Calculated properties

- orthorhombic rubidium lead bromide in Cmcm: r2SCAN+rVV10 bulk modulus 21 GPa
- monoclinic K₄ZnSe₃ in P2₁/m, neutral Zn monovacancy (VZn), Zn-rich limit: r2SCAN+rVV10 E_form 2.55 eV
- hexagonal Ca₂ThO₃ in P6₃/mmc, (213̄0)-oriented surface: r²SCAN γ_surf 0.92 J/m2
- cubic RbKSe in F4̄3m: r²SCAN formation enthalpy -1.27 eV/atom
- KSi3As2P in Pbam, (010) surface: r²SCAN valence band maximum below the vacuum level 4.04 eV
- Al7TiMo8O24 in Pm: r2SCAN+U bulk modulus 124 GPa
- RhTi23O48 in Cm: r2SCAN+U mean atomic volume 12.0 Å³/atom
- trigonal Li₂Sr₃CaY₂Mg₁₀N₁₂ in P3m1: r²SCAN crystal density 3.75 g/cm3, energy relative to the most stable decomposition products 21 meV/atom, E_coh 4.11 eV/atom